According to r2SCANh, Cd₂Ge₂Sb₃P [C2] has a heat of formation of -0.05 eV/atom.
According to r2SCAN+rVV10, Sr₂CaTeO₆ [P2₁/c] has a heat of formation of -2.69 eV/atom.
According to r2SCANh, Mg₁₅BeW₈O₄₀ [Cm] has a heat of formation of -2.63 eV/atom.
At the r²SCAN level, Ti36In18N17Se [P-3m1] (no spin) shows a heat of formation of -1.16 eV/atom.
According to r²SCAN, Co₆H [P3̄m1] has a heat of formation of 0.04 eV/atom.
At the r²SCAN level, MnGe₂Se₄ [Cc] shows a heat of formation of -0.40 eV/atom.
At the r2SCAN+rVV10 level, GdSI [Pmmn] shows a heat of formation of -2.03 eV/atom.
According to r²SCAN, Sr7Bi3O2 [I4/mmm] has a heat of formation of -1.69 eV/atom.
According to r²SCAN, MgZr₂Ir₂ [I4/mmm] has a heat of formation of -0.65 eV/atom.
At the GGA-PBEsol level, BaCaAg₃ [Cmcm] shows a heat of formation of -0.26 eV/atom.
At the r²SCAN level, Fe₇Ga₃ [C2/m] shows a heat of formation of -0.11 eV/atom.
According to r²SCAN, Ca2Pd9Ge3 [C2/c] has a heat of formation of -0.66 eV/atom.
According to HSE, RbAgO [I4/mmm] has a heat of formation of -0.73 eV/atom.
According to r2SCAN+rVV10, Ag₃SbTe₃ [Pnma] has a heat of formation of -0.06 eV/atom.
At the r2SCAN+U level, Cu₃₂Hg₁₅SnO₆₄ [I4̄] shows a heat of formation of -0.57 eV/atom.
At the r²SCAN level, Na₃AlTe₃ [P2₁/c] shows a heat of formation of -0.98 eV/atom.
According to r²SCAN, ScNi₃₁ [I4/mmm] has a heat of formation of -0.02 eV/atom.
At the r²SCAN level, Ni3Sn2Sb [Cmcm] shows a heat of formation of -0.24 eV/atom.
According to HSE, K₂BaMg(PO₄)₂ [P3̄m1] has a heat of formation of -2.67 eV/atom.
According to r²SCAN, Ag₃B₅O₉ [P2₁2₁2₁] has a heat of formation of -1.96 eV/atom.
At the HSE level, orthorhombic perovskite BiInO₃ [Pna2₁] shows a heat of formation of -1.33 eV/atom.
According to HSE, wulfenite (PbMoO₄) [I4₁/a] has a heat of formation of -1.78 eV/atom. In the lab, it shows a formation enthalpy of -1051.9 kJ/mol (wulfenite, 298.15 K).
At the r²SCAN level, Zr₄Co₄Si₇ [I4/mmm] shows a heat of formation of -0.77 eV/atom.
According to r²SCAN, Nb₄ZnC₂ [P6₃/mmc] has a heat of formation of -0.48 eV/atom.